LDA run on wurtzite GaN with P on 2.08% of the anion sites, stress-free, Ga48PN47 cell, lowest unconstrained path found for polarization reversal in 48 formula units (remark: not checked against measurements) finished: switching barrier = 117.7 meV per formula unit
r2SCAN+rVV10 run on Pca2₁ ZrO2 with 12.5% Ce on the cation sites, (001) epitaxial film, biaxial strain of 0%, alloy modelled by one Zr28Ce4O64 SQS, spatially uniform switching via a tetragonal structure (remark: not checked against measurements) finished: switching barrier = 25.6 meV per formula unit, energy of the reversed state relative to the start, with the dopants left in place = 3.0 meV per formula unit, spontaneous polarization (half the charge switched along c) = 47.6 μC/cm²
HSE06 on r2SCAN+rVV10 geometries run on Hf0.5Zr0.5O2 (polar orthorhombic, No. 29) doped with Sc on 6.25% of cation sites and Cl on 3.12% of anion sites, zero external stress, single Hf15Zr15Sc2O62Cl2 SQS cell, concerted ferroelectric switching via tetragonal geometry (remark: not checked against measurements; the tetragonal structure is distorted) finished: switching barrier = 71.9 meV per formula unit
HSE06 on r2SCAN+rVV10 geometries run on polar o-HfO2 with 6.25% of the cations replaced by Y and 1.56% of the O sites left vacant as compensation, ε = 0% (biaxial), (001) film, Hf30Y2O63 SQS supercell, uniform P reversal, spacer and polar layers trading places (remark: not checked against measurements) finished: switching barrier = 60.6 meV per formula unit
HSE06 on r2SCAN+rVV10 geometries run on N-doped Pca2₁ HfO2 with N substituting on 3.12% of the anion sublattice and compensating O vacancies on 1.56% of O sites, (001) film, 0% biaxial strain, Hf32O61N2 supercell, uniform switching with polar and spacer layers exchanging roles (remark: not checked against measurements) finished: switching barrier = 69.4 meV per formula unit
r2SCAN run on polar o-ZrO2 co-doped on the cation sublattice with Ga (3.12%) and V (3.12%), zero stress, single Zr30GaVO64 SQS, lowest-energy unconstrained switching path found, 32 f.u. reversed (remark: not checked against measurements) finished: switching barrier = 8.7 meV per formula unit
LDA run on polar o-HfO2 with 6.25% of the cations replaced by Eu and 1.56% of the O sites left vacant as compensation, zero external stress, single Hf30Eu2O63 SQS cell, concerted ferroelectric switching via tetragonal geometry (remark: not checked against measurements; the tetragonal structure is distorted) finished: switching barrier = 63.3 meV per formula unit, energy of the reversed state relative to the start, with the dopants left in place = 23.7 meV per formula unit, spontaneous polarization (half the charge switched along c) = 51.4 μC/cm²
PBEsol run on Pca2₁ Hf0.75Zr0.25O2 with 3.12% Si on the cation sites, zero external stress, single Hf23Zr8SiO64 SQS cell, concerted ferroelectric switching via tetragonal geometry (remark: not checked against measurements; the tetragonal structure is distorted) finished: switching barrier = 36.0 meV per formula unit, energy of the reversed state relative to the start, with the dopants left in place = -1.7 meV per formula unit, spontaneous polarization (half the charge switched along c) = 49.1 μC/cm²
r2SCAN run on polar orthorhombic (Pca21) Hf0.5Zr0.5O2 with Sr on 3.12% of the cation sites and compensating vacancies on 1.56% of the O sites, (111) film at -1% biaxial strain, one quasi-random Zr16Hf15SrO63 cell, lowest unconstrained path found for polarization reversal in 32 formula units (remark: not checked against measurements) finished: switching barrier = 39.6 meV per formula unit
PBEsol run on polar o-HfO2 co-doped on the cation sublattice with Al (6.25%) and Mo (3.12%), zero stress, single Hf29Al2MoO64 SQS, lowest-energy unconstrained switching path found, 32 f.u. reversed (remark: not checked against measurements; the saddle is unconfirmed) finished: switching barrier = 35.8 meV per formula unit
LDA run on wurtzite-structure AlN containing 8.33 at.% zinc and 8.33 at.% germanium relative to total cations, stress-free, single Al40Zn4Ge4N48 special quasirandom structure, collective polarization reversal through the hexagonal-BN-like intermediate (remark: not checked against measurements) finished: switching barrier = 236.4 meV per formula unit, energy of the reversed state relative to the start, with the dopants left in place = 1.8 meV per formula unit, spontaneous polarization (half the charge switched along c) = 136.8 μC/cm²
HSE06 on r2SCAN+rVV10 geometries run on polar o-ZrO2 co-doped on the cation sublattice with Zn (6.25%) and W (6.25%), zero stress, single Zr28Zn2W2O64 SQS, lowest-energy unconstrained switching path found, 32 f.u. reversed (remark: not checked against measurements) finished: switching barrier = 7.2 meV per formula unit
r2SCAN run on polar o-Hf0.5Zr0.5O2 co-doped on the cation sublattice with Zn (6.25%) and W (6.25%), zero external stress, single Hf14Zr14Zn2W2O64 SQS cell, concerted ferroelectric switching via tetragonal geometry (remark: not checked against measurements) finished: switching barrier = 38.4 meV per formula unit, energy of the reversed state relative to the start, with the dopants left in place = -3.9 meV per formula unit, spontaneous polarization (half the charge switched along c) = 49.9 μC/cm²
PBEsol run on polar o-Hf0.5Zr0.5O2 co-doped on the cation sublattice with Al (6.25%) and W (3.12%), zero external stress, single Zr15Hf14Al2WO64 SQS cell, concerted ferroelectric switching via tetragonal geometry (remark: not checked against measurements; the tetragonal structure is distorted) finished: switching barrier = 34.1 meV per formula unit, energy of the reversed state relative to the start, with the dopants left in place = 10.2 meV per formula unit, spontaneous polarization (half the charge switched along c) = 48.8 μC/cm²
r2SCAN+rVV10 run on HfO2 (polar orthorhombic, No. 29) doped with Gd on 12.5% of cation sites and F on 6.25% of anion sites, zero external stress, single Hf28Gd4O60F4 SQS cell, concerted ferroelectric switching via tetragonal geometry (remark: not checked against measurements) finished: switching barrier = 84.7 meV per formula unit, energy of the reversed state relative to the start, with the dopants left in place = 31.7 meV per formula unit, spontaneous polarization (half the charge switched along c) = 47.8 μC/cm²
PBEsol run on polar o-HfO2 with 3.12% of the cations replaced by Be and 1.56% of the O sites left vacant as compensation, (111) epitaxial film, biaxial strain of +2%, alloy modelled by one Hf31BeO63 SQS, spatially uniform switching via a tetragonal structure (remark: not checked against measurements; the tetragonal structure is distorted) finished: switching barrier = 48.4 meV per formula unit, energy of the reversed state relative to the start, with the dopants left in place = 13.6 meV per formula unit, spontaneous polarization (half the charge switched along c) = 44.4 μC/cm²
LDA run on polar o-ZrO2 co-doped on the cation sublattice with La (12.5%) and Mo (6.25%), zero pressure, single Zr26La4Mo2O64 SQS realization, uniform (no nucleation or domain walls) switching via Pbcm with through-plane O displacement past the cations (remark: not checked against measurements) finished: switching barrier = 138.6 meV per formula unit, energy of the reversed state relative to the start, with the dopants left in place = 1.0 meV per formula unit, spontaneous polarization (half the charge switched along c) = 74.7 μC/cm²
PBEsol run on wurtzite-structure GaN containing 16.7 at.% magnesium and 16.7 at.% germanium relative to total cations, zero stress, single Ga32Mg8Ge8N48 SQS, lowest-energy unconstrained switching path found, 48 f.u. reversed (remark: not checked against measurements) finished: switching barrier = 98.7 meV per formula unit
PBEsol run on wurtzite Zn0.67Mg0.33O with Al on 8.33% of the cation sites and compensating vacancies on 4.17% of the cation sites, stress-free, one quasi-random Zn26Mg16Al4O48 cell, uniform polarization reversal through the layered hexagonal structure (remark: not checked against measurements) finished: switching barrier = 32.4 meV per formula unit, energy of the reversed state relative to the start, with the dopants left in place = 14.6 meV per formula unit
HSE06 on r2SCAN+rVV10 geometries run on wurtzite-structure AlN containing 16.7 at.% calcium and 16.7 at.% titanium relative to total cations, (0001) epitaxial film, -2% biaxial strain, alloy modeled by one Al32Ca8Ti8N48 SQS, polarization reversal of 48 formula units along the lowest path found without constraints (remark: not checked against measurements) finished: switching barrier = 58.1 meV per formula unit
r2SCAN run on wurtzite-structure GaN containing 16.7 at.% zinc and 16.7 at.% zirconium relative to total cations, (0001) epitaxial film, -2% biaxial strain, alloy modeled by one Ga32Zn8Zr8N48 SQS, polarization reversal of 48 formula units along the lowest path found without constraints (remark: not checked against measurements) finished: switching barrier = 96.5 meV per formula unit
PBEsol run on polar orthorhombic (Pca21) Hf0.5Zr0.5O2 with Sc on 12.5% of the cation sites and compensating vacancies on 3.12% of the O sites, (001) film at +2% biaxial strain, one quasi-random Hf14Zr14Sc4O62 cell, lowest unconstrained path found for polarization reversal in 32 formula units (remark: not checked against measurements) finished: switching barrier = 18.6 meV per formula unit
r2SCAN run on wurtzite-structure GaN containing 8.33 at.% lithium and 16.7 at.% zirconium relative to total cations, zero stress, single Ga36Zr8Li4N48 SQS, lowest-energy unconstrained switching path found, 48 f.u. reversed (remark: not checked against measurements) finished: switching barrier = 77.1 meV per formula unit
r2SCAN run on wurtzite-structure GaN containing 4.17 at.% magnesium and 4.17 at.% tin relative to total cations, stress-free, single Ga44Mg2Sn2N48 special quasirandom structure, collective polarization reversal through the hexagonal-BN-like intermediate (remark: not checked against measurements) finished: switching barrier = 456.3 meV per formula unit, energy of the reversed state relative to the start, with the dopants left in place = 0.8 meV per formula unit, spontaneous polarization (half the charge switched along c) = 131.5 μC/cm²